Within r2SCAN, orthorhombic ZnSnAsP in #24 is found to have a 44 component of the elastic stiffness tensor in Voigt notation of 51.6 GPa, a 55 component of the elastic stiffness tensor in Voigt notation of 50.9 GPa and a 66 component of the elastic stiffness tensor in Voigt notation of 51.9 GPa. Within r2SCAN, Ca4AuInN2 in Amm2 is found to have a 44 component of the elastic stiffness tensor in Voigt notation of 28.4 GPa, a 55 component of the elastic stiffness tensor in Voigt notation of 10.4 GPa and a 66 component of the elastic stiffness tensor in Voigt notation of 31.4 GPa. tetragonal Hf2ZrGeO8 in #121 was studied in r2SCAN, where its 11 component of the elastic stiffness tensor in Voigt notation equals 387 GPa, its 12 component of the elastic stiffness tensor in Voigt notation equals 221 GPa, its 13 component of the elastic stiffness tensor in Voigt notation equals 120 GPa, its 33 component of the elastic stiffness tensor in Voigt notation equals 346 GPa, its 44 component of the elastic stiffness tensor in Voigt notation equals 10.3 GPa and its 66 component of the elastic stiffness tensor in Voigt notation equals 95.5 GPa. rhombohedral SrB2S4 in #148 was studied in r2SCAN, where its 15 component of the elastic stiffness tensor in Voigt notation equals 1.0 GPa. tetragonal Ta3NbSe2 (tantalum niobium selenide) in #99 was studied in r2SCAN+rVV10, where its 11 component of the elastic stiffness tensor in Voigt notation equals 255 GPa, its 12 component of the elastic stiffness tensor in Voigt notation equals 117 GPa, its 13 component of the elastic stiffness tensor in Voigt notation equals 33.1 GPa, its 33 component of the elastic stiffness tensor in Voigt notation equals 74.0 GPa, its 44 component of the elastic stiffness tensor in Voigt notation equals 28.8 GPa and its 66 component of the elastic stiffness tensor in Voigt notation equals 110 GPa. triclinic ZrTiO4 (zirconium titanium oxide) in #1 was studied in r2SCAN, where its 45 component of the elastic stiffness tensor in Voigt notation equals 15.7 GPa, its 46 component of the elastic stiffness tensor in Voigt notation equals -7.0 GPa and its 56 component of the elastic stiffness tensor in Voigt notation equals 6.1 GPa. Within r2SCAN+rVV10, trigonal CaSn2Se3 (calcium tin selenide) in #164 is found to have a 11 component of the elastic stiffness tensor in Voigt notation of 93.2 GPa, a 12 component of the elastic stiffness tensor in Voigt notation of 28.1 GPa, a 13 component of the elastic stiffness tensor in Voigt notation of 41.5 GPa, a 33 component of the elastic stiffness tensor in Voigt notation of 84.6 GPa, a 44 component of the elastic stiffness tensor in Voigt notation of 46.9 GPa and a 14 component of the elastic stiffness tensor in Voigt notation of 18.4 GPa. Within r2SCAN, Sc3Ru2Sn in P4/mmm is found to have a 11 component of the elastic stiffness tensor in Voigt notation of 212 GPa, a 12 component of the elastic stiffness tensor in Voigt notation of 79.5 GPa, a 13 component of the elastic stiffness tensor in Voigt notation of 89.0 GPa, a 33 component of the elastic stiffness tensor in Voigt notation of 151 GPa, a 44 component of the elastic stiffness tensor in Voigt notation of 59.3 GPa and a 66 component of the elastic stiffness tensor in Voigt notation of 59.3 GPa. Within r2SCAN+rVV10, triclinic C12H17ClN4O in #2 is found to have a 24 component of the elastic stiffness tensor in Voigt notation of -7.0 GPa, a 25 component of the elastic stiffness tensor in Voigt notation of -2.4 GPa, a 26 component of the elastic stiffness tensor in Voigt notation of -4.8 GPa, a 34 component of the elastic stiffness tensor in Voigt notation of -0.3 GPa, a 35 component of the elastic stiffness tensor in Voigt notation of 1.4 GPa and a 36 component of the elastic stiffness tensor in Voigt notation of 1.3 GPa. monoclinic Li6Ho(BO3)3 in #14 was studied in r2SCAN, where its 11 component of the elastic stiffness tensor in Voigt notation equals 160 GPa, its 12 component of the elastic stiffness tensor in Voigt notation equals 60.6 GPa, its 13 component of the elastic stiffness tensor in Voigt notation equals 49.1 GPa, its 22 component of the elastic stiffness tensor in Voigt notation equals 151 GPa, its 23 component of the elastic stiffness tensor in Voigt notation equals 56.8 GPa and its 33 component of the elastic stiffness tensor in Voigt notation equals 135 GPa. Within r2SCAN, Mg2MnAl3 in Cmcm is found to have a 44 component of the elastic stiffness tensor in Voigt notation of 57.9 GPa, a 55 component of the elastic stiffness tensor in Voigt notation of 49.3 GPa and a 66 component of the elastic stiffness tensor in Voigt notation of 62.7 GPa. monoclinic Hf2MnSi2 (hafnium manganese silicide) in #12 was studied in r2SCAN, where its 44 component of the elastic stiffness tensor in Voigt notation equals 122 GPa, its 55 component of the elastic stiffness tensor in Voigt notation equals 99.2 GPa, its 66 component of the elastic stiffness tensor in Voigt notation equals 120 GPa, its 15 component of the elastic stiffness tensor in Voigt notation equals -2.6 GPa, its 25 component of the elastic stiffness tensor in Voigt notation equals 0.3 GPa and its 35 component of the elastic stiffness tensor in Voigt notation equals 4.3 GPa. Within r2SCAN, tetragonal Sr-Cu-Sn compound SrCu4Sn2 in #140 is found to have a 11 component of the elastic stiffness tensor in Voigt notation of 136 GPa, a 12 component of the elastic stiffness tensor in Voigt notation of 51.8 GPa, a 13 component of the elastic stiffness tensor in Voigt notation of 48.6 GPa, a 33 component of the elastic stiffness tensor in Voigt notation of 199 GPa, a 44 component of the elastic stiffness tensor in Voigt notation of 36.1 GPa and a 66 component of the elastic stiffness tensor in Voigt notation of 17.3 GPa. Within r2SCAN, Sc2AuSn in P21/m is found to have a 44 component of the elastic stiffness tensor in Voigt notation of 68.6 GPa, a 55 component of the elastic stiffness tensor in Voigt notation of 26.1 GPa, a 66 component of the elastic stiffness tensor in Voigt notation of 57.7 GPa, a 15 component of the elastic stiffness tensor in Voigt notation of 10.0 GPa, a 25 component of the elastic stiffness tensor in Voigt notation of -5.4 GPa and a 35 component of the elastic stiffness tensor in Voigt notation of 9.0 GPa. cubic Ni-Au compound NiAu7 in #225 was studied in r2SCAN, where its 11 component of the elastic stiffness tensor in Voigt notation equals 179 GPa, its 12 component of the elastic stiffness tensor in Voigt notation equals 149 GPa and its 44 component of the elastic stiffness tensor in Voigt notation equals 33.6 GPa. Within r2SCAN, orthorhombic TaVP (tantalum vanadium phosphide) in #62 is found to have a 44 component of the elastic stiffness tensor in Voigt notation of 165 GPa, a 55 component of the elastic stiffness tensor in Voigt notation of 112 GPa and a 66 component of the elastic stiffness tensor in Voigt notation of 160 GPa. Within r2SCAN, monoclinic BaTeO3 in #11 is found to have a 44 component of the elastic stiffness tensor in Voigt notation of 14.1 GPa, a 55 component of the elastic stiffness tensor in Voigt notation of 22.9 GPa, a 66 component of the elastic stiffness tensor in Voigt notation of 38.3 GPa, a 15 component of the elastic stiffness tensor in Voigt notation of 5.5 GPa, a 25 component of the elastic stiffness tensor in Voigt notation of 5.1 GPa and a 35 component of the elastic stiffness tensor in Voigt notation of 5.4 GPa. monoclinic Fe-Pd compound Fe3Pd8 in #12 was studied in r2SCAN, where its 46 component of the elastic stiffness tensor in Voigt notation equals 3.6 GPa. Within r2SCAN, orthorhombic NaYSiO4 in #62 is found to have a 11 component of the elastic stiffness tensor in Voigt notation of 178 GPa, a 12 component of the elastic stiffness tensor in Voigt notation of 72.8 GPa, a 13 component of the elastic stiffness tensor in Voigt notation of 73.2 GPa, a 22 component of the elastic stiffness tensor in Voigt notation of 171 GPa, a 23 component of the elastic stiffness tensor in Voigt notation of 62.3 GPa and a 33 component of the elastic stiffness tensor in Voigt notation of 172 GPa. Within r2SCAN, Ni6Zn2N in P4/mmm is found to have a 11 component of the elastic stiffness tensor in Voigt notation of 325 GPa, a 12 component of the elastic stiffness tensor in Voigt notation of 136 GPa, a 13 component of the elastic stiffness tensor in Voigt notation of 159 GPa, a 33 component of the elastic stiffness tensor in Voigt notation of 242 GPa, a 44 component of the elastic stiffness tensor in Voigt notation of 92.9 GPa and a 66 component of the elastic stiffness tensor in Voigt notation of 67.9 GPa. orthorhombic Pt-Cu-Ga compound Pt3Cu3Ga2 in #47 was studied in r2SCAN, where its 11 component of the elastic stiffness tensor in Voigt notation equals 277 GPa, its 12 component of the elastic stiffness tensor in Voigt notation equals 159 GPa, its 13 component of the elastic stiffness tensor in Voigt notation equals 162 GPa, its 22 component of the elastic stiffness tensor in Voigt notation equals 267 GPa, its 23 component of the elastic stiffness tensor in Voigt notation equals 158 GPa and its 33 component of the elastic stiffness tensor in Voigt notation equals 249 GPa. monoclinic Sc-Pd-Zn compound Sc2Pd2Zn3 in #12 was studied in r2SCAN, where its 11 component of the elastic stiffness tensor in Voigt notation equals 152 GPa, its 12 component of the elastic stiffness tensor in Voigt notation equals 83.8 GPa, its 13 component of the elastic stiffness tensor in Voigt notation equals 75.0 GPa, its 22 component of the elastic stiffness tensor in Voigt notation equals 169 GPa, its 23 component of the elastic stiffness tensor in Voigt notation equals 102 GPa and its 33 component of the elastic stiffness tensor in Voigt notation equals 150 GPa. alpha-BeBr2 was studied in r2SCAN+rVV10, where its 11 component of the elastic stiffness tensor in Voigt notation equals 14.2 GPa, its 12 component of the elastic stiffness tensor in Voigt notation equals 8.5 GPa, its 13 component of the elastic stiffness tensor in Voigt notation equals 3.0 GPa, its 22 component of the elastic stiffness tensor in Voigt notation equals 15.5 GPa, its 23 component of the elastic stiffness tensor in Voigt notation equals 6.5 GPa and its 33 component of the elastic stiffness tensor in Voigt notation equals 55.0 GPa. Within r2SCAN, monoclinic La-Ru-Zn compound La3Ru2Zn4 in #12 is found to have a 44 component of the elastic stiffness tensor in Voigt notation of 19.2 GPa, a 55 component of the elastic stiffness tensor in Voigt notation of 24.6 GPa, a 66 component of the elastic stiffness tensor in Voigt notation of 18.3 GPa, a 15 component of the elastic stiffness tensor in Voigt notation of -11.7 GPa, a 25 component of the elastic stiffness tensor in Voigt notation of -7.6 GPa and a 35 component of the elastic stiffness tensor in Voigt notation of -7.1 GPa. orthorhombic LaPdSb3 (lanthanum palladium antimonide) in #57 was studied in r2SCAN+rVV10, where its 11 component of the elastic stiffness tensor in Voigt notation equals 107 GPa, its 12 component of the elastic stiffness tensor in Voigt notation equals 49.7 GPa, its 13 component of the elastic stiffness tensor in Voigt notation equals 50.6 GPa, its 22 component of the elastic stiffness tensor in Voigt notation equals 138 GPa, its 23 component of the elastic stiffness tensor in Voigt notation equals 43.4 GPa and its 33 component of the elastic stiffness tensor in Voigt notation equals 144 GPa. triclinic AgMg(SO4)2 in #2 was studied in r2SCAN, where its 24 component of the elastic stiffness tensor in Voigt notation equals -3.2 GPa, its 25 component of the elastic stiffness tensor in Voigt notation equals 5.9 GPa, its 26 component of the elastic stiffness tensor in Voigt notation equals -22.9 GPa, its 34 component of the elastic stiffness tensor in Voigt notation equals 13.7 GPa, its 35 component of the elastic stiffness tensor in Voigt notation equals 2.0 GPa and its 36 component of the elastic stiffness tensor in Voigt notation equals -9.5 GPa. orthorhombic V5Rh6Ge (vanadium rhodium germanide) in #71 was studied in r2SCAN, where its 11 component of the elastic stiffness tensor in Voigt notation equals 304 GPa, its 12 component of the elastic stiffness tensor in Voigt notation equals 173 GPa, its 13 component of the elastic stiffness tensor in Voigt notation equals 171 GPa, its 22 component of the elastic stiffness tensor in Voigt notation equals 370 GPa, its 23 component of the elastic stiffness tensor in Voigt notation equals 176 GPa and its 33 component of the elastic stiffness tensor in Voigt notation equals 328 GPa. orthorhombic Ru6Al5As (ruthenium aluminum arsenide) in #71 was studied in r2SCAN, where its 44 component of the elastic stiffness tensor in Voigt notation equals 123 GPa, its 55 component of the elastic stiffness tensor in Voigt notation equals 118 GPa and its 66 component of the elastic stiffness tensor in Voigt notation equals 121 GPa. triclinic PtC10N2H8Cl4 in #2 was studied in r2SCAN+rVV10, where its 24 component of the elastic stiffness tensor in Voigt notation equals 0.9 GPa, its 25 component of the elastic stiffness tensor in Voigt notation equals -4.5 GPa, its 26 component of the elastic stiffness tensor in Voigt notation equals -5.7 GPa, its 34 component of the elastic stiffness tensor in Voigt notation equals 4.9 GPa, its 35 component of the elastic stiffness tensor in Voigt notation equals -0.3 GPa and its 36 component of the elastic stiffness tensor in Voigt notation equals 1.8 GPa. Within r2SCAN, rhombohedral Sc-Hf-Al compound Sc3HfAl8 in #160 is found to have a 11 component of the elastic stiffness tensor in Voigt notation of 219 GPa, a 12 component of the elastic stiffness tensor in Voigt notation of 43.2 GPa, a 13 component of the elastic stiffness tensor in Voigt notation of 48.0 GPa, a 33 component of the elastic stiffness tensor in Voigt notation of 212 GPa, a 44 component of the elastic stiffness tensor in Voigt notation of 91.0 GPa and a 14 component of the elastic stiffness tensor in Voigt notation of 5.5 GPa. Within r2SCAN, orthorhombic GaF3 (gallium fluoride) in #63 is found to have a 11 component of the elastic stiffness tensor in Voigt notation of 162 GPa, a 12 component of the elastic stiffness tensor in Voigt notation of 44.3 GPa, a 13 component of the elastic stiffness tensor in Voigt notation of -13.7 GPa, a 22 component of the elastic stiffness tensor in Voigt notation of 135 GPa, a 23 component of the elastic stiffness tensor in Voigt notation of -31.7 GPa and a 33 component of the elastic stiffness tensor in Voigt notation of 150 GPa. Within r2SCAN, SrCa(CO3)2 in C2/c is found to have a 11 component of the elastic stiffness tensor in Voigt notation of 88.1 GPa, a 12 component of the elastic stiffness tensor in Voigt notation of 65.6 GPa, a 13 component of the elastic stiffness tensor in Voigt notation of 63.0 GPa, a 22 component of the elastic stiffness tensor in Voigt notation of 122 GPa, a 23 component of the elastic stiffness tensor in Voigt notation of 29.4 GPa and a 33 component of the elastic stiffness tensor in Voigt notation of 136 GPa.